DFT results

1. Si-Si scission by HF<sub>2</sub>⁻(aq) (Si model cluster: SiH<sub>2</sub>(OH)-SiF<sub>3</sub>), 3 extra explicit H2O, [etchant] = 1 M, associative pathway: ωB97M-V/C-PCM//B3LYP-D4 (remark: this method missed its lab check) Gibbs energy barrier at 25 °C (largest rise from the reactants or any minimum reached first) 20.5 kJ/mol, log10 of the Eyring rate per bond in s⁻¹ (25 °C, 1 mol/L of etchant) 9.2
2. the aqueous cleavage of the Ge-O bond of GeF3-OGe(OH)3 (a cluster model of GeO2) by HF2⁻, 3 further explicit waters, etchant at 1 mol/L, an alternative to the lowest path found, associative path: PBE0-D3(BJ)/SMD//B3LYP-D4 (remark: this method missed its lab check; rough, as a constrained structure stands in for a saddle) Gibbs energy barrier at 25 °C (largest rise from the reactants or any minimum reached first) 47.5 kJ/mol
3. aqueous cleavage of the Si-O bond of Si(OPO(OH)2)(OSiH3)2-OSiH3 (a cluster model of SiO2) by water (helped by H3PO4), 3 extra explicit H2O, [etchant] = 1 M, associative pathway: ωB97M-V/SMD//B3LYP-D4 (remark: this method missed its lab check) Gibbs energy barrier at 25 °C (largest rise from the reactants or any minimum reached first) 43.9 kJ/mol, log10 of the Eyring rate per bond in s⁻¹ (25 °C, 1 mol/L of etchant) 5.1, log10 of the second-order Eyring rate constant per bond in L mol⁻¹ s⁻¹ (25 °C, dilute limit) 5.3
4. Si–C cleavage reaction of Si(OH)<sub>2</sub>F-CH<sub>2</sub>SiH<sub>3</sub> (a cluster modeling SiC or SiCO) with HF in water, 3 additional H2O treated explicitly, etchant at 1 mol dm⁻³, associative route as a second alternative to the lowest found: ωB97M-V/C-PCM//B3LYP-D4 (remark: this method missed its lab check) Gibbs energy barrier at 25 °C (largest rise from the reactants or any minimum reached first) 157.7 kJ/mol
5. aqueous-phase HF<sub>2</sub>⁻-induced scission of the silicon–nitrogen bond in SiH<sub>2</sub>(NH<sub>2</sub>)-NHSiH<sub>3</sub> (a cluster representing hydrogen-rich nitride or polysilazane), 3 extra explicit H2O, [etchant] = 1 M, associative pathway: ωB97M-V/SMD//B3LYP-D4 (remark: this method missed its lab check; probably overstates the barrier, as another protonated group would leave first; ωB97M-V's Si-N barriers are far below those from measured etch rates) Gibbs energy barrier at 25 °C (largest rise from the reactants or any minimum reached first) 41.7 kJ/mol, log10 of the Eyring rate per bond in s⁻¹ (25 °C, 1 mol/L of etchant) 5.5
6. H<sub>3</sub>PO<sub>4</sub>-induced splitting of the Si–N bond in a water-solvated silicon nitride cluster (SiF<sub>3</sub>-NHSiH<sub>3</sub>), explicit solvation by 3 further H2O, 1 mol dm⁻³ etchant, associative mechanism as an alternative to the lowest route found: ωB97M-V/SMD//B3LYP-D4 (remark: this method missed its lab check; rough, as a constrained structure stands in for a saddle; ωB97M-V's Si-N barriers are far below those from measured etch rates) Gibbs energy barrier at 25 °C (largest rise from the reactants or any minimum reached first) 48.8 kJ/mol
7. aqueous cleavage of the Si-O bond of Si(OH)2-O in the ring Si(OH)2O(SiH2O)4 (a cluster model of SiO2) by H3PO4, 3 extra explicit H2O, [etchant] = 1 M, associative pathway: ωB97M-V/C-PCM//B3LYP-D4 (remark: this method missed its lab check) Gibbs energy barrier at 25 °C (largest rise from the reactants or any minimum reached first) 62.9 kJ/mol, log10 of the Eyring rate per bond in s⁻¹ (25 °C, 1 mol/L of etchant) 1.8
8. the aqueous cleavage of the Si-Br bond of SiH(SiH3)2-Br (a cluster model of silicon after a halogen's etch) by HF, 3 further explicit waters, etchant at 1 mol/L, direct path with no adduct: PBE0-D3(BJ)/SMD//B3LYP-D4 (remark: this method missed its lab check; rough, as its top isn't a saddle) Gibbs energy barrier at 25 °C (largest rise from the reactants or any minimum reached first) 32.5 kJ/mol, log10 of the Eyring rate per bond in s⁻¹ (25 °C, 1 mol/L of etchant) 7.1
9. the aqueous cleavage of the Si-O bond of Si(OSiH3)2(OH)-OSiH3 (a cluster model of SiO2) by HF with HCl, 3 further explicit waters, etchant at 1 mol/L, its parts already together, associative path: ωB97M-V/C-PCM//B3LYP-D4 (remark: this method missed its lab check) Gibbs energy barrier at 25 °C (largest rise from the reactants or any minimum reached first) 68.8 kJ/mol, log10 of the Eyring rate per bond in s⁻¹ (25 °C, 1 mol/L of preassociated etchant) 0.7
10. aqueous cleavage of the Ge-O bond of Ge(OH)2F-OSiH3 (a cluster model of SiGe's oxide) by H2O2 (keeping its O-O bond), 3 extra explicit H2O, [etchant] = 1 M, associative pathway: LC-ωPBE-D3(BJ)/SMD//B3LYP-D4 (remark: this method missed its lab check) Gibbs energy barrier at 25 °C (largest rise from the reactants or any minimum reached first) 58.0 kJ/mol, log10 of the Eyring rate per bond in s⁻¹ (25 °C, 1 mol/L of etchant) 2.6
11. In-Sb bond breaking by HF(aq) in InSb modeled as an InCl<sub>2</sub>(H<sub>2</sub>O)-SbH<sub>2</sub> cluster, microsolvated by 3 extra waters, 1 mol/L etchant, metal binds the entering ligand first: ωB97M-V/C-PCM//B3LYP-D4 (remark: this method missed its lab check; the metal has fewer neighbors than in many solids, so may react far more easily than its film; the metal may hold too few waters; ωB97M-V's barriers on metals are below measured ones) Gibbs energy barrier at 25 °C (largest rise from the reactants or any minimum reached first) 121.9 kJ/mol, log10 of the Eyring rate per bond in s⁻¹ (25 °C, 1 mol/L of etchant) -8.6
12. hydrolytic Si–Cl bond cleavage by aqueous acid (H<sub>3</sub>O⁺) in the Si(SiH<sub>3</sub>)<sub>3</sub>–Cl cluster model of halogen-etched Si, 3 extra explicit H2O, [etchant] = 1 M, associative pathway: LC-ωPBE-D3(BJ)/SMD//B3LYP-D4 (remark: this method missed its lab check; probably too high, as the hydronium must stay beside the bond) Gibbs energy barrier at 25 °C (largest rise from the reactants or any minimum reached first) 81.1 kJ/mol, log10 of the Eyring rate per bond in s⁻¹ (25 °C, 1 mol/L of etchant) -1.4
13. hydrolysis of the Si–Br bond in SiH(SiH<sub>3</sub>)<sub>2</sub>–Br (a cluster model of halogen-etched silicon) in aqueous solution, associative mechanism, in pure water, 3 extra water molecules treated explicitly: r2SCAN-D4/SMD//B3LYP-D4 (remark: this method missed its lab check; rough, as its top isn't a saddle) Gibbs energy barrier at 25 °C (largest rise from the reactants or any minimum reached first) 22.9 kJ/mol, log10 of the Eyring rate per bond in s⁻¹ (25 °C, in pure water) 8.8
14. the aqueous cleavage of the Si-N bond of Si(NH2)2-NH in the ring Si(NH2)2NH(SiH2NH) (a cluster model of silicon nitride) by acid hydrolysis with H3O⁺, 3 further explicit waters, etchant at 1 mol/L, associative path: r2SCAN-D4/SMD//B3LYP-D4 (remark: this method missed its lab check; probably overstates the barrier, as another protonated group would leave first; ωB97M-V's Si-N barriers are far below those from measured etch rates) Gibbs energy barrier at 25 °C (largest rise from the reactants or any minimum reached first) 15.2 kJ/mol, log10 of the Eyring rate per bond in s⁻¹ (25 °C, 1 mol/L of etchant) 10.1
15. aqueous-phase HF attack on a Ge(GeH<sub>3</sub>)<sub>2</sub>(OH)–H cluster representing germanium with cleavage of the Ge–H bond, explicit solvation by 3 further H2O, 1 mol dm⁻³ etchant, associative mechanism as an alternative to the lowest route found: ωB97M-V/SMD//B3LYP-D4 (remark: this method missed its lab check; ωB97M-V's barriers for Ge and SiGe are far above those from measured etch rates) Gibbs energy barrier at 25 °C (largest rise from the reactants or any minimum reached first) 129.3 kJ/mol
16. aqueous cleavage of the Si-N bond of Si(SiH3)(NH2)2-NHSiH3 (a cluster model of silicon-rich nitride) by HF2⁻, 3 extra explicit H2O, [etchant] = 1 M, associative pathway: ωB97M-V/SMD//B3LYP-D4 (remark: this method missed its lab check; probably overstates the barrier, as another protonated group would leave first; ωB97M-V's Si-N barriers are far below those from measured etch rates) Gibbs energy barrier at 25 °C (largest rise from the reactants or any minimum reached first) 67.8 kJ/mol, log10 of the Eyring rate per bond in s⁻¹ (25 °C, 1 mol/L of etchant) 0.9, log10 of the second-order Eyring rate constant per bond in L mol⁻¹ s⁻¹ (25 °C, dilute limit) 6.9
17. OH⁻ attack on a Si(OH)<sub>3</sub>-OSi(OH)F<sub>2</sub> cluster representing SiO<sub>2</sub> with Si–O bond rupture in aqueous medium, 3 extra explicit H2O, [etchant] = 1 M, associative pathway: LC-ωPBE-D3(BJ)/SMD//B3LYP-D4 (remark: this method missed its lab check) Gibbs energy barrier at 25 °C (largest rise from the reactants or any minimum reached first) 64.6 kJ/mol, log10 of the Eyring rate per bond in s⁻¹ (25 °C, 1 mol/L of etchant) 1.5
18. aqueous cleavage of the Si-Ge bond of Si(OSiH3)3-GeH3 (a cluster model of SiGe under its native oxide) by water, direct mechanism in pure water, no adduct, 3 extra explicit H2O, alternative to the lowest-energy path found: PBE0-D3(BJ)/SMD//B3LYP-D4 (remark: this method missed its lab check; ωB97M-V's barriers for Ge and SiGe are far above those from measured etch rates) Gibbs energy barrier at 25 °C (largest rise from the reactants or any minimum reached first) 98.0 kJ/mol
19. H<sub>3</sub>PO<sub>4</sub>-aided reaction of Si(NHSiH<sub>3</sub>)<sub>2</sub>(OH)-NHSiH<sub>3</sub> (SiN cluster model) with liquid water to break the Si-N bond, 3 extra explicit H2O, [etchant] = 1 M, associative pathway: LC-ωPBE-D3(BJ)/SMD//B3LYP-D4 (remark: this method missed its lab check; ωB97M-V's Si-N barriers are far below those from measured etch rates) Gibbs energy barrier at 25 °C (largest rise from the reactants or any minimum reached first) 48.6 kJ/mol, log10 of the Eyring rate per bond in s⁻¹ (25 °C, 1 mol/L of etchant) 4.3
20. the aqueous cleavage of the Si-O bond of Si(OSi(OH)3)2F-OSi(OH)3 (a cluster model of SiO2) by acid hydrolysis with H3O⁺, 3 further explicit waters, etchant at 1 mol/L, an alternative to the lowest path found, associative path: LC-ωPBE-D3(BJ)/SMD//B3LYP-D4 (remark: this method missed its lab check; probably too high, as the hydronium must stay beside the bond) Gibbs energy barrier at 25 °C (largest rise from the reactants or any minimum reached first) 93.1 kJ/mol
21. hydrolysis of the Ta–N bond by liquid water in the TaO(OH)<sub>2</sub>-NHTaO(OH)<sub>2</sub> cluster model of an oxidized tantalum nitride surface, hydrolysis in pure water, 3 additional explicit water molecules: r2SCAN-D4/SMD//B3LYP-D4 (remark: this method missed its lab check; the metal has fewer neighbors than in many solids, so may react far more easily than its film; the metal may hold too few waters; ωB97M-V's barriers on metals are below measured ones; forms with a further bridge, which can be much lower, were left out) Gibbs energy barrier at 25 °C (largest rise from the reactants or any minimum reached first) 41.8 kJ/mol, log10 of the Eyring rate per bond in s⁻¹ (25 °C, in pure water) 5.5
22. OH⁻-induced Si–O scission of Si(OSiH<sub>3</sub>)<sub>2</sub>(NH<sub>2</sub>)-OSiH<sub>3</sub> (SiON cluster model) in water, 3 extra explicit H2O, [etchant] = 1 M, associative pathway: PBE0-D3(BJ)/SMD//B3LYP-D4 (remark: this method missed its lab check) Gibbs energy barrier at 25 °C (largest rise from the reactants or any minimum reached first) 51.7 kJ/mol, log10 of the Eyring rate per bond in s⁻¹ (25 °C, 1 mol/L of etchant) 3.7
23. H<sub>3</sub>PO<sub>4</sub>-assisted Si-O hydrolysis step in aqueous etching of SiO<sub>2</sub> (modeled by the Si(OH)<sub>3</sub>-OSi(OH)F<sub>2</sub> cluster), 3 extra explicit H2O, [etchant] = 1 M, associative pathway: LC-ωPBE-D3(BJ)/SMD//B3LYP-D4 (remark: this method missed its lab check) Gibbs energy barrier at 25 °C (largest rise from the reactants or any minimum reached first) 75.3 kJ/mol, log10 of the Eyring rate per bond in s⁻¹ (25 °C, 1 mol/L of etchant) -0.4
24. oxidation of the Si–H bond in the silicon cluster model SiH(SiH<sub>3</sub>)<sub>2</sub>–H by ClO⁻ in aqueous solution, 1 M etchant plus 3 more explicit water molecules, one-step oxidation channel, not the lowest channel identified: LC-ωPBE-D3(BJ)/SMD//B3LYP-D4 (remark: this method missed its lab check) Gibbs energy barrier at 25 °C (largest rise from the reactants or any minimum reached first) 128.3 kJ/mol